DFT results

Np1 Se5 U1 [P4$_{2}$mc, tetragonal]; r²SCAN+rVV10; magnetic moment 0.81 μB/atom
Be3 Mg1 Pd4 [P4/mmm, tetragonal]; r²SCAN; magnetic moment 0.00 μB/atom
Hf2 O5 Tl2 [C2/m, monoclinic]; HSE06; magnetic moment 0.00 μB/atom
B1 Li1 O6 Si2 [C2/c, monoclinic]; r²SCAN+rVV10; magnetic moment 0.00 μB/atom
In1 Mn1 O3 [Pnma, orthorhombic]; PBE; magnetic moment 0.80 μB/atom
Cl13 Cu2 Rb3 Ti2 [Pmm2, orthorhombic]; r²SCAN+rVV10; magnetic moment 0.00 μB/atom
Ba3Au4Se4F2 [Fmmm]; r²SCAN+rVV10; magnetic moment 0.00 μB/atom
H1 O9 Sr2 V3 [P2$_{1}$/m, monoclinic]; r²SCAN+U; magnetic moment 0.00 μB/atom
Br9 K5 Rb4 [I4/mmm, tetragonal]; PBE; magnetic moment 0.00 μB/atom
Rh1 Ti2 [I4/mcm, tetragonal]; PBE; magnetic moment 0.00 μB/atom
Bi2O3 [Iba2]; r²SCAN+rVV10; magnetic moment 0.00 μB/atom
Co2BeGe2 [I4/mmm]; r²SCAN; magnetic moment 0.00 μB/atom
CsSn2I5 [I4/mcm]; r²SCAN+rVV10; magnetic moment 0.00 μB/atom
Fe1 Na1 S2 [Cmce, orthorhombic]; r²SCAN; magnetic moment 0.00 μB/atom
Cs1 Hf1 Mn1 Sb1 Te2 [Cmcm, orthorhombic]; r²SCAN+rVV10; magnetic moment 0.00 μB/atom
Al2 O8 P1 V1 [I$\bar{4}$, tetragonal]; r²SCAN+U; magnetic moment 0.00 μB/atom